orthorhombic scandium indium germanide ScInGe (#63)
functional: DFT (PBEsol)
crystallographic density Dx: 6.371 g/cm3
average nearest-neighbor distance: 2.799 Å
length of lattice vector a: 4.185 Å
lattice constant b: 10.14 Å
c lattice constant: 5.709 Å
mean In-site bond distance (CN = 10): 2.982 Å

triclinic Sn2Cu4Ba2SeS5Te2 (#1)
functional: DFT (PBEsol)
crystallographic density Dx: 5.217 g/cm3
average nearest-neighbor distance: 2.452 Å
length of lattice vector a: 6.647 Å
lattice constant b: 7.540 Å
c lattice constant: 8.022 Å
Cu-site bond distance averaged over the first neighbor shell: 2.523 Å

Li7Cu (Cmmm)
functional: DFT (r2SCAN)
crystallographic density Dx: 1.277 g/cm3
average nearest-neighbor distance: 2.736 Å
minimum distance from Cu to any other atom: 2.610 Å

monoclinic Ga4In4As6BiSb (#6)
functional: DFT (r2SCAN)
crystallographic density Dx: 5.720 g/cm3
average nearest-neighbor distance: 2.577 Å
length of lattice vector a: 7.368 Å
lattice constant b: 4.254 Å
c lattice constant: 14.28 Å
lattice angle β of the conventional cell: 99.93 °